Simulation summary

Task: estimate the LAK ΔSCF on r2SCAN geometries result for an O atom (neighbours Ga at 1.81 Å (which has 4 O), In at 2.09 Å (6 O), In at 2.14 Å (6 O)) in amorphous InGaZnO4 generated with a cooling rate of 270 K/ps (pristine structure from quench run 6) (remark: not checked against measurements; a learned potential made the glass).
Answer: EB(O 1s) − ⟨EB(O 1s, defect-free film)⟩ -0.10 eV